Simulation summary

Compound & Symmetry & Method & K$_{0}$ [GPa] \\
\hline
Mo$_{3}$Se$_{4}$ & #148 & PBEsol & 53 \\